N replacing O near the interface of an amorphous Al₂O₃ layer on amorphous In₃GaZn₂O₈, site with 1 Al, 1 Ga and 1 In neighbors in amorphous In₃GaZn₂O₈, 0.1 Å away from interface 1
functional: HSE06
remark: one site in one model; shallow levels aren't counted; includes a wider rearrangement of the stack; a more oxidized form may be more stable; its depth differs with its charge
stable charge state at the VBM of amorphous In₃GaZn₂O₈: 5 e
most stable charge state when E_F lies at the CBM of a-In₃GaZn₂O₈: -1 e

O-site N with added H close to the a-HfO₂/a-In₃GaZn₂O₈ interface, a-In₃GaZn₂O₈ side of interface 1, d = 0.5 Å
functional: r²SCAN
remark: one site in one model; shallow levels aren't counted; the passivant doesn't stay bonded at the defect; includes a wider rearrangement of the stack; a more oxidized form may be more stable
stable charge state at the VBM of amorphous In₃GaZn₂O₈: 6 e
most stable charge state when E_F lies at the CBM of a-In₃GaZn₂O₈: 0.00 e